monoclinic hafnium(IV) oxide [P21/c, #14], interstitial C atom, spin state with total moment 0 μB for defect charge +4 and 1 μB for defect charge +3, metastable form of the defect at charge +3 by r²SCAN (remark: one charge is never the lowest (negative U); such energies were too low in their lab check) → vertical optical ionization energy, electron to the conduction band, initial charge state +3 2.03 eV
β-gallium sesquioxide [C2/m, #12], oxygen divacancy, on O bonded to 3 Ga at 1.91 Å on average and O bonded to 3 Ga at 1.87 Å on average, magnetization 0 μB per cell at charge +2 and 1 μB per cell at charge +1 by r²SCAN (remark: one charge is never the lowest (negative U); such energies were too low in their lab check) → vertical optical ionization energy, electron to the conduction band, initial charge state +1 1.76 eV
4H-SiC [P63mc], Nb on Si's site, on the quasi-cubic site of Si, net spin 1 μB at charge 0 and 2 μB at charge -1 by HSE06 (remark: such energies were too low in their lab check) → vertical optical ionization energy, electron to the conduction band, initial charge state -1 0.69 eV, E_em^vert (h⁺ capture, initial q = -1) 2.45 eV
β-trisilicon tetranitride, Sb dopant on a N site, nitrogen site having 3 silicon neighbours, mean distance 1.74 Å, excess of spin-up over spin-down worth 1 μB at charge -1 and 0 μB at charge -2, charge -2 relaxed to a metastable form by HSE06 (remark: it has rearranged away from the named sites; one charge is never the lowest (negative U); such energies were too low in their lab check) → vertical optical ionization energy, electron to the conduction band, initial charge state -2 2.81 eV, E_em^vert (h⁺ capture, initial q = -2) 2.96 eV